Relaxed structures from a DFT study of an N vacancy near the interface of amorphous Al2O3 on amorphous Si3N4

They can include metastable forms and reference structures, such as a clean host or a free molecule. Learned potentials proposed many of the starting structures, and made any amorphous part.

A periodic cell (Al52N71O78Si54, net moment 1 μB), relaxed in r2SCAN:
255
Lattice="11 0 0 0 11 0 0 0 22.616" pbc="T T T"
Al 8.734 5.586 0.046
Si 0.876 6.239 0.133
Si 5.864 1.181 0.239
N 6.639 2.725 0.234
O 0.105 4.783 0.231
N 4.534 4.874 0.257
N 10.728 1.967 0.4
O 0.004 7.553 0.515
N 0.117 10.265 0.467
N 2.283 3.259 0.734
Al 1.999 9.934 0.744
Si 6.006 4.243 0.764
Si 10.143 8.918 0.802
Si 3.178 1.786 1.046
Al 8.805 2.425 0.983
O 8.626 0.614 1.133
Si 3.14 4.645 1.241
N 2.201 6.069 1.159
N 1.978 0.657 1.292
Si 3.301 7.355 1.407
Si 0.313 0.707 1.507
N 6.946 9.174 1.461
N 6.095 0.619 1.827
N 8.81 6.158 1.829
N 2.465 8.712 2.014
Si 7.538 10.756 2.035
N 6.419 4.709 2.349
N 4.688 7.029 2.392
N 9.603 9.008 2.401
N 4.028 1.919 2.534
Si 5.855 8.38 2.558
N 8.832 3.242 2.697
Si 8.124 4.816 2.711
N 3.637 4.513 2.937
Si 8.678 7.603 2.858
Si 4.875 0.436 3.031
N 10.949 0.417 3.14
N 4.804 9.617 3.119
Si 5.046 5.467 3.151
N 7.05 7.525 3.452
Si 3.157 9.325 3.456
Si 3.348 2.98 3.707
Si 9.804 10.208 3.744
N 8.16 10.839 3.675
N 2.84 10.996 3.892
N 1.653 2.609 3.958
Si 1.339 0.93 4.053
N 0.293 5.066 4.23
Si 8.844 3.137 4.439
N 9.403 7.47 4.431
N 5.598 0.765 4.522
N 8.361 5.066 4.47
N 5.571 5.576 4.787
Si 10.043 5.91 4.807
Si 7.064 6.403 4.757
Si 7.206 0.503 4.945
Si 0.662 3.648 4.995
N 2.692 8.812 5.107
N 7.64 2.253 5.266
N 3.968 2.784 5.349
N 10.21 2.8 5.47
Si 2.686 10.519 5.584
N 1.155 0.318 5.671
Si 4.866 1.392 5.885
Si 8.913 7.679 6.136
N 7.244 7.318 6.181
N 7.159 10.25 6.187
Si 10.819 10.402 6.155
Si 5.146 5.467 6.445
N 9.948 6.378 6.463
Si 2.851 7.809 6.472
N 3.807 0.26 6.611
N 1.425 3.713 6.558
Si 6.273 8.731 6.617
Si 3.102 3.406 6.707
N 4.53 7.168 6.737
Si 7.159 2.891 6.811
N 9.635 0.431 6.899
Si 9.996 2.085 7.127
N 3.726 4.912 7.075
N 6.045 1.6 7.151
N 1.749 6.668 7.208
N 6.232 4.331 7.282
N 8.99 8.886 7.351
Si 8.31 10.469 7.391
N 0.505 9.431 7.462
Si 0.095 6.363 7.643
N 8.619 2.852 7.799
N 3.145 8.928 7.819
N 3.475 2.489 8.126
Si 3.53 0.8 8.216
Si 0.813 3.844 8.208
Si 2.849 5.784 8.247
Si 4.457 7.93 8.286
N 0.208 2.273 8.461
N 6.051 8.45 8.529
Si 10.252 8.843 8.47
N 10.666 4.991 8.647
Si 1.815 9.638 8.577
N 2.056 0.285 8.823
Si 6.283 1.031 8.773
N 7.597 10.897 8.91
N 10.667 7.35 8.96
Si 6.026 3.992 9.063
N 2.111 4.535 9.103
N 4.775 0.432 9.355
N 3.723 6.816 9.409
Si 8.303 3.206 9.466
N 6.723 2.465 9.553
Si 3.244 3.379 9.605
N 7.49 4.754 9.601
Si 1.162 1.464 9.684
N 9.896 9.78 9.806
N 4.655 4.24 10.033
Si 10.567 6.069 10.021
Si 6.142 8.419 10.242
N 1.563 9.105 10.205
Si 8.365 10.264 10.335
N 2.303 2.398 10.632
Al 3.004 8.069 10.72
N 9.356 3.036 10.811
O 6.256 6.705 10.821
Si 7.642 5.718 10.9
O 9.177 6.218 10.942
N 4.655 9.058 10.878
Si 0.238 9.971 10.881
Si 4.564 10.805 10.928
N 0.252 0.753 10.974
Al 4.547 5.759 11.056
O 0.727 6.025 11.114
N 7.456 9.002 11.143
Si 9.818 1.544 11.529
N 8.613 0.389 11.568
O 3.237 0.064 11.923
O 3.418 6.863 11.973
N 5.661 0.403 12.098
Al 2.655 1.719 12.302
O 10.849 9.415 12.302
Al 9.213 3.942 12.429
O 7.664 4.942 12.443
Al 7.349 0.27 12.831
O 4.972 5.13 12.812
Al 0.948 5.797 12.797
Al 7.3 8.43 12.938
O 3.983 2.739 13.074
O 9.793 2.259 13.157
O 10.575 4.66 13.231
O 2.005 4.438 13.347
Al 5.35 1.727 13.405
Al 4.731 10.207 13.373
Al 4.301 7.244 13.488
O 6.16 7.216 13.463
O 1.435 1.683 13.685
Al 9.932 9.67 13.676
Al 6.501 5.469 13.824
O 1.155 7.169 13.761
O 8.859 8.233 13.807
O 7.088 1.746 13.876
Al 0.661 3.341 13.888
Al 3.693 4.382 13.936
O 3.919 8.844 13.949
O 6.617 9.821 13.863
O 8.752 10.874 14.202
O 4.488 0.562 14.467
Al 8.806 1.675 14.791
O 3.836 6.15 14.796
O 0.314 9.859 14.79
Al 1.011 0.524 15.029
Al 0.9 8.204 15.044
O 7.872 5.96 15.082
O 5.985 4.268 15.174
O 8.751 3.388 15.434
Al 8.821 7.41 15.412
Al 7.472 10.235 15.531
O 10.511 1.229 15.69
O 0.587 3.519 15.658
O 3.401 3.666 15.659
O 10.532 7.435 15.982
O 2.343 0.128 16.102
Al 4.279 0.255 16.189
Al 7.516 4.569 16.195
Al 3.106 6.759 16.248
O 2.212 8.288 16.22
O 8.108 8.76 16.345
O 8.179 0.848 16.395
O 6.046 10.674 16.44
Al 4.965 3.468 16.5
Al 10.081 3.546 16.58
O 1.746 5.676 16.562
Al 1.979 3.929 16.675
O 4.923 1.763 16.86
O 9.789 5.16 17.214
Al 0.157 6.276 17.174
Al 9.922 0.805 17.339
Al 6.651 1.306 17.274
Al 2.348 9.732 17.276
O 6.879 3.189 17.383
O 6.809 5.679 17.578
O 3.995 10.135 17.605
O 4.155 6.82 17.665
O 9.601 2.496 17.936
O 4.581 4.142 18.102
O 9.581 10.192 18.054
Al 5.856 6.98 18.237
Al 8.221 8.962 18.24
O 1.493 3.454 18.31
O 6.373 8.618 18.323
O 0.49 0.829 18.354
O 1.346 9.297 18.608
Al 5.44 10.124 18.636
Al 6.328 4.32 18.746
O 6.734 0.415 18.84
O 0.853 6.463 18.776
O 8.973 7.448 18.874
Al 3.662 6.266 19.321
Al 10.987 10.314 19.286
Al 1.474 1.94 19.416
Al 9.217 3.194 19.477
Al 9.134 5.829 19.537
O 3.267 1.827 19.7
Al 4.036 3.4 19.679
O 7.907 4.508 19.651
O 10.329 4.542 19.732
Al 1.274 7.849 19.849
Al 1.103 4.839 19.878
O 5.372 6.206 19.866
O 2.951 4.82 19.977
O 3.089 7.77 20.003
O 8.024 9.481 20.091
O 5.722 3.456 20.222
O 4.543 10.207 20.167
Al 7.915 0.326 20.31
O 9.799 0.282 20.45
O 8.161 2.136 20.388
O 10.874 8.814 20.417
O 1.406 0.56 20.707
Al 9.223 8.253 20.667
O 1.005 3.183 20.888
Al 3.341 0.386 20.961
O 1.124 6.35 21.138
Al 7.264 3.461 21.245
O 9.083 6.524 21.195
Al 4.118 8.751 21.18
O 5.938 8.156 21.508
Al 10.934 0.536 21.707
O 6.777 0.102 21.814
Al 5.35 6.391 21.864
O 2.887 9.81 21.889
O 6.861 5.355 22.278
O 8.88 8.855 22.347
Al 7.072 9.29 22.251
N 4.22 1.248 22.398
O 8.793 3.834 22.35
Si 0.773 3.294 22.549
O 3.927 7.491 22.49

A periodic cell (Al52N71O78Si54, charge -3), relaxed in r2SCAN:
255
Lattice="11 0 0 0 11 0 0 0 22.616" pbc="T T T"
Si 0.89 6.246 0.147
Si 5.875 1.162 0.247
N 6.633 2.715 0.233
O 0.137 4.779 0.222
N 4.535 4.865 0.26
N 10.753 1.97 0.373
N 0.138 10.271 0.415
O 0.015 7.567 0.514
Si 10.131 8.945 0.735
Al 2.019 9.918 0.692
N 2.304 3.251 0.771
Si 6.005 4.229 0.766
Si 3.211 1.771 1.048
Al 8.814 2.415 0.987
O 8.604 0.62 1.115
N 2.016 0.635 1.23
N 2.221 6.071 1.169
Si 3.157 4.643 1.275
Si 3.339 7.352 1.386
N 6.894 9.165 1.411
Si 0.362 0.717 1.473
N 8.799 6.128 1.714
N 6.085 0.597 1.83
N 2.514 8.721 1.963
Si 7.536 10.731 2.028
N 6.429 4.708 2.339
N 9.48 9.106 2.267
N 4.715 7.014 2.38
N 4.042 1.89 2.543
Si 5.882 8.365 2.561
N 8.82 3.231 2.69
Si 8.141 4.818 2.68
Si 8.725 7.586 2.723
N 3.665 4.494 2.966
Si 4.887 0.407 3.071
N 10.952 0.458 3.073
N 4.827 9.588 3.147
Si 5.081 5.47 3.179
N 7.128 7.521 3.407
Si 3.169 9.309 3.443
Si 3.353 2.935 3.725
Si 9.781 10.277 3.681
N 8.104 10.85 3.677
N 2.852 10.954 3.934
N 1.674 2.494 3.99
Si 1.315 0.811 4.11
N 0.307 4.938 4.132
N 9.646 7.393 4.128
Si 8.822 3.137 4.448
N 8.398 5.082 4.431
N 5.603 0.733 4.567
Si 10.117 5.867 4.711
N 5.65 5.645 4.799
Si 7.165 6.466 4.776
Si 7.207 0.472 5.021
Si 0.663 3.558 4.958
N 2.655 8.715 5.006
N 7.603 2.288 5.295
N 4.014 2.794 5.339
N 10.193 2.763 5.465
N 1.039 0.017 5.646
Si 2.653 10.388 5.658
Si 9.326 7.979 5.772
Si 4.862 1.388 5.917
N 7.551 7.457 6.08
Si 10.571 10.124 6.085
N 10.053 6.494 6.305
Si 5.13 5.557 6.438
Si 2.775 7.747 6.38
N 7.142 10.299 6.359
N 1.456 3.666 6.482
N 3.767 0.277 6.615
Si 3.129 3.417 6.68
N 4.472 7.237 6.65
Si 7.129 2.972 6.847
N 9.583 0.405 6.877
N 3.711 4.945 7.016
Si 9.962 2.057 7.128
Si 7.053 8.675 7.135
N 6.006 1.69 7.202
N 1.678 6.659 7.168
N 6.264 4.488 7.321
Si 0.018 6.407 7.62
N 2.961 8.997 7.644
N 0.23 9.379 7.621
Si 8.255 10.677 7.61
N 8.6 2.89 7.815
N 8.509 8.995 7.985
N 3.442 2.502 8.107
Si 0.839 3.813 8.099
Si 3.49 0.81 8.235
Si 2.811 5.819 8.191
Si 4.343 8.045 8.153
N 0.206 2.265 8.412
N 10.693 4.959 8.522
N 5.931 8.527 8.488
Si 1.642 9.635 8.552
Si 10.014 8.786 8.691
N 2.009 0.277 8.819
Si 6.213 1.224 8.875
N 2.095 4.541 9.015
N 10.469 7.242 9.035
N 7.594 0.207 9.101
Si 6.068 4.236 9.132
N 3.594 6.929 9.287
N 4.733 0.556 9.426
Si 8.291 3.31 9.499
N 6.671 2.682 9.574
Si 3.231 3.421 9.569
Si 1.132 1.484 9.681
N 7.537 4.941 9.751
N 4.599 4.349 9.989
Si 10.738 5.895 10
N 9.837 9.718 10.062
Si 5.952 8.449 10.24
N 1.485 9.091 10.185
Si 8.288 10.306 10.429
N 2.262 2.471 10.609
O 5.91 6.861 10.711
Al 2.917 8.067 10.687
N 9.332 2.912 10.778
N 4.47 9.14 10.766
N 0.233 0.78 10.974
Al 4.502 5.838 11.021
O 0.972 6.044 11.029
Si 0.261 10.002 10.956
Si 4.464 10.839 10.979
O 9.567 5.518 11.093
Si 7.897 5.895 11.123
N 7.265 9.107 11.091
Si 9.788 1.51 11.59
N 8.656 0.284 11.774
O 3.121 0.179 11.863
O 3.363 6.88 11.967
N 5.613 0.324 12.17
Al 2.628 1.799 12.29
Al 9.358 4.031 12.269
Al 7.595 7.88 12.462
O 0.09 9.545 12.461
O 7.728 4.754 12.556
Al 1.074 5.795 12.745
O 4.97 5.186 12.806
Al 7.308 0.143 12.945
O 4.015 2.739 13.098
O 9.809 2.284 13.178
O 10.696 4.658 13.214
Al 5.329 1.667 13.433
O 2.079 4.424 13.362
Al 4.394 7.184 13.435
O 6.244 7.208 13.46
Al 4.904 10.103 13.536
Al 9.897 9.761 13.634
O 1.442 1.72 13.721
O 8.918 8.257 13.71
Al 6.566 5.437 13.769
O 1.155 7.14 13.77
O 7.05 1.705 13.94
Al 0.692 3.371 13.923
Al 3.755 4.39 13.948
O 3.957 8.771 13.943
O 6.611 9.857 14.044
O 8.763 10.904 14.326
O 4.467 0.517 14.525
Al 8.778 1.726 14.774
O 3.853 6.144 14.787
O 0.241 9.889 14.884
Al 0.977 0.544 15.034
Al 0.848 8.227 14.996
O 7.906 5.976 15.101
O 5.977 4.285 15.174
Al 8.802 7.467 15.325
O 8.747 3.416 15.504
Al 7.452 10.26 15.579
O 10.514 1.312 15.724
O 0.583 3.603 15.696
O 3.411 3.67 15.68
O 10.509 7.412 15.956
O 2.306 0.168 16.127
Al 4.238 0.287 16.235
Al 7.5 4.592 16.178
Al 3.111 6.811 16.189
O 2.168 8.309 16.186
O 8.12 8.771 16.342
O 8.164 0.89 16.451
Al 4.978 3.486 16.511
Al 10.082 3.552 16.631
O 1.784 5.714 16.614
O 6.037 10.678 16.596
Al 1.999 3.963 16.688
O 4.906 1.784 16.904
Al 0.168 6.303 17.162
Al 2.299 9.74 17.246
Al 9.904 0.822 17.335
Al 6.649 1.346 17.324
O 6.843 3.221 17.393
O 9.815 5.166 17.359
O 6.827 5.697 17.569
O 4.172 6.857 17.615
O 3.945 10.12 17.599
O 9.607 2.497 17.985
O 9.593 10.197 18.039
O 4.572 4.192 18.105
Al 5.868 7.001 18.192
Al 8.242 8.958 18.203
O 1.521 3.454 18.319
O 6.39 8.624 18.312
O 0.497 0.827 18.354
Al 5.462 10.149 18.544
O 1.335 9.281 18.6
Al 6.334 4.369 18.758
O 0.795 6.457 18.803
O 8.993 7.453 18.83
O 6.729 0.46 18.89
Al 3.684 6.246 19.251
Al 10.981 10.308 19.27
Al 1.498 1.933 19.401
Al 9.217 5.788 19.389
Al 9.227 3.171 19.532
O 7.936 4.497 19.624
O 3.295 1.823 19.675
Al 4.042 3.405 19.665
O 10.361 4.485 19.803
O 5.391 6.186 19.815
Al 1.279 7.843 19.849
Al 1.119 4.833 19.904
O 2.965 4.834 19.975
O 3.102 7.741 19.959
O 8.043 9.482 20.048
O 4.568 10.196 20.114
O 5.724 3.467 20.212
Al 7.913 0.317 20.312
O 9.811 0.292 20.435
O 8.153 2.122 20.419
O 10.873 8.808 20.409
Al 9.218 8.214 20.607
O 1.434 0.56 20.687
Al 3.376 0.375 20.933
O 1.086 3.177 20.904
O 9.107 6.483 21.104
Al 4.141 8.733 21.12
Al 7.253 3.456 21.247
O 1.154 6.36 21.153
O 5.951 8.125 21.454
Al 10.96 0.551 21.68
O 6.78 0.081 21.808
Al 5.349 6.367 21.838
O 2.906 9.787 21.832
O 6.855 5.316 22.226
Al 7.064 9.268 22.223
O 8.801 3.806 22.327
O 8.871 8.822 22.281
N 4.239 1.245 22.377
O 3.944 7.474 22.454
Si 0.813 3.291 22.554
Al 8.734 5.561 22.573

A periodic cell (Al52N71O78Si54, charge -2, net moment 1 μB), relaxed in r2SCAN:
255
Lattice="11 0 0 0 11 0 0 0 22.616" pbc="T T T"
Si 5.857 1.11 0.224
N 6.609 2.668 0.217
O 0.136 4.748 0.235
Si 0.881 6.223 0.178
N 4.53 4.838 0.266
N 10.743 1.939 0.381
N 0.119 10.236 0.406
O 10.981 7.543 0.51
Si 10.082 8.919 0.65
Al 1.998 9.871 0.737
N 2.303 3.214 0.772
Si 5.997 4.181 0.769
O 8.598 0.587 1.045
Al 8.811 2.382 0.977
Si 3.196 1.725 1.062
N 2.225 6.053 1.188
N 1.986 0.6 1.257
Si 3.151 4.61 1.282
Si 3.363 7.323 1.445
N 6.815 9.08 1.397
Si 0.326 0.674 1.488
N 8.734 6.09 1.651
N 6.104 0.523 1.785
N 2.528 8.691 2.021
Si 7.566 10.646 1.969
N 9.302 9.128 2.11
N 6.442 4.655 2.335
N 4.748 6.976 2.433
N 4.067 1.842 2.539
Si 5.911 8.319 2.643
N 8.86 3.215 2.688
Si 8.154 4.794 2.676
Si 8.77 7.529 2.667
Si 4.95 0.375 3.043
N 3.674 4.448 2.954
N 10.907 0.39 3.099
Si 5.096 5.407 3.196
N 4.844 9.559 3.211
N 7.241 7.55 3.538
Si 3.178 9.307 3.494
Si 9.684 10.132 3.555
N 8.095 10.864 3.606
Si 3.39 2.901 3.726
N 10.037 7.351 3.762
N 2.807 10.957 3.905
N 1.707 2.482 3.985
Si 1.282 0.826 4.089
N 0.361 4.899 4.161
Si 8.921 3.11 4.445
N 8.483 5.123 4.416
N 5.637 0.714 4.552
Si 10.224 5.936 4.658
N 5.672 5.575 4.771
Si 7.195 6.393 4.838
Si 7.236 0.387 4.987
Si 0.754 3.555 4.993
N 2.665 8.816 5.122
Si 10.033 8.482 5.162
N 7.708 2.21 5.272
N 4.083 2.801 5.339
N 10.28 2.761 5.508
Si 2.68 10.511 5.608
N 1.102 0.199 5.718
Si 4.912 1.38 5.895
N 10.215 6.859 6.119
N 7.22 10.127 6.288
N 7.015 6.921 6.432
Si 10.889 10.193 6.394
N 1.608 3.738 6.483
Si 5.385 5.761 6.474
Si 2.844 7.879 6.506
N 3.793 0.304 6.614
Si 3.302 3.531 6.691
N 4.478 7.346 6.707
Si 7.198 2.868 6.802
N 9.674 0.372 6.92
Si 10.037 2.041 7.138
N 3.922 5.047 7.086
Si 7.206 8.45 7.116
N 6.108 1.548 7.159
N 1.773 6.74 7.226
N 6.273 4.273 7.262
Si 0.071 6.527 7.499
Si 8.316 10.554 7.529
N 8.647 2.791 7.824
N 8.667 8.901 7.898
N 3.096 9.037 7.879
N 0.399 9.501 7.867
Si 0.901 3.901 8.05
N 3.566 2.558 8.125
Si 3.546 0.86 8.218
Si 2.928 5.875 8.2
Si 4.484 8.07 8.228
N 0.281 2.344 8.41
N 10.676 5.028 8.359
N 6.095 8.473 8.596
Si 10.102 8.813 8.741
Si 1.806 9.707 8.75
Si 6.297 1.1 8.822
N 2.103 0.361 8.905
Si 6.017 4.037 8.993
N 2.144 4.607 9.018
N 10.625 7.295 8.995
N 7.647 0.058 9.051
N 4.792 0.473 9.367
N 3.766 6.925 9.404
Si 8.29 3.228 9.455
N 7.489 4.815 9.542
N 6.698 2.544 9.586
Si 3.262 3.46 9.583
Si 1.179 1.568 9.684
Si 10.62 5.916 9.882
N 4.672 4.319 10.018
N 9.897 9.692 10.149
Si 6.142 8.483 10.297
N 1.603 9.183 10.38
Si 8.374 10.341 10.456
N 2.319 2.505 10.64
Al 3.051 8.14 10.731
N 9.363 3.104 10.808
O 6.255 6.773 10.84
Si 7.584 5.749 10.856
N 4.671 9.135 10.937
Si 4.576 10.887 10.941
N 0.245 0.874 10.956
Al 4.519 5.833 11.008
O 9.245 5.944 10.973
Si 0.299 10.094 11.031
O 0.704 5.792 11.055
N 7.434 9.067 11.219
Si 9.834 1.649 11.605
N 8.63 0.486 11.672
O 3.256 0.145 11.952
O 3.383 6.902 11.968
N 5.67 0.471 12.12
Al 9.296 4.359 12.155
Al 2.641 1.799 12.313
O 7.598 5.035 12.413
O 0.089 9.785 12.569
O 4.925 5.203 12.81
Al 0.957 5.793 12.764
Al 7.338 0.325 12.883
Al 7.275 8.482 12.981
O 3.99 2.789 13.089
O 9.919 2.298 13.218
O 10.536 4.76 13.277
Al 4.68 10.253 13.346
Al 5.345 1.771 13.434
O 1.949 4.418 13.363
Al 4.28 7.263 13.482
O 6.141 7.26 13.504
O 1.456 1.699 13.726
O 1.096 7.218 13.681
Al 6.465 5.5 13.803
O 8.88 8.272 13.78
Al 9.929 9.741 13.769
O 7.076 1.787 13.943
Al 0.524 3.32 13.882
Al 3.65 4.408 13.929
O 3.904 8.871 13.946
O 6.6 9.869 13.893
O 8.728 10.92 14.259
O 4.474 0.591 14.475
Al 8.815 1.738 14.806
O 3.774 6.171 14.78
Al 0.991 0.518 15.033
Al 0.864 8.184 15.031
O 0.228 9.837 15.005
O 7.859 5.966 15.068
O 5.943 4.29 15.153
Al 8.811 7.414 15.377
O 8.741 3.421 15.518
Al 7.456 10.285 15.542
O 10.507 1.264 15.704
O 0.52 3.582 15.67
O 3.379 3.684 15.656
O 10.512 7.358 15.957
O 2.334 0.118 16.093
Al 4.251 0.257 16.187
Al 7.46 4.567 16.171
O 2.178 8.267 16.209
Al 3.087 6.758 16.25
O 8.101 8.776 16.296
O 8.165 0.874 16.433
O 6.026 10.697 16.449
Al 4.938 3.468 16.504
O 1.74 5.676 16.602
Al 10.061 3.563 16.668
Al 1.949 3.918 16.659
O 4.867 1.765 16.881
Al 0.158 6.281 17.203
Al 9.919 0.796 17.338
Al 6.614 1.319 17.288
Al 2.32 9.72 17.26
O 6.801 3.199 17.358
O 9.781 5.173 17.376
O 6.805 5.674 17.544
O 4.157 6.819 17.637
O 3.975 10.105 17.581
O 9.6 2.47 17.988
O 9.606 10.162 18.003
O 4.537 4.165 18.098
Al 5.858 6.974 18.204
Al 8.223 8.953 18.172
O 0.502 0.787 18.332
O 1.497 3.402 18.285
O 6.36 8.61 18.259
O 1.366 9.258 18.622
Al 5.42 10.103 18.614
O 6.684 0.411 18.841
Al 6.3 4.347 18.755
O 0.812 6.433 18.82
O 8.966 7.42 18.771
Al 3.682 6.188 19.273
Al 10.982 10.276 19.267
Al 1.481 1.904 19.393
Al 9.18 5.749 19.351
Al 9.215 3.133 19.551
O 7.915 4.45 19.592
O 3.269 1.776 19.674
Al 4.016 3.355 19.658
O 10.345 4.462 19.786
O 5.401 6.117 19.794
Al 1.283 7.814 19.878
Al 1.096 4.819 19.95
O 2.941 4.782 19.981
O 3.107 7.681 19.992
O 8.031 9.46 19.964
O 4.518 10.15 20.146
O 5.699 3.413 20.19
Al 7.891 0.272 20.292
O 9.797 0.263 20.417
O 8.111 2.072 20.387
O 10.845 8.765 20.383
Al 9.18 8.178 20.546
O 1.402 0.526 20.68
O 1.06 3.147 20.906
Al 3.323 0.331 20.954
O 9.069 6.45 21.055
Al 7.219 3.405 21.232
O 1.142 6.336 21.177
Al 4.109 8.687 21.161
O 5.929 8.072 21.397
Al 10.932 0.527 21.683
O 6.75 0.016 21.776
Al 5.34 6.327 21.864
O 2.849 9.73 21.851
O 6.836 5.256 22.196
O 8.82 8.795 22.2
Al 7.005 9.201 22.228
O 8.792 3.755 22.281
N 4.21 1.189 22.381
Al 8.698 5.515 22.525
O 3.972 7.46 22.514
Si 0.807 3.257 22.568
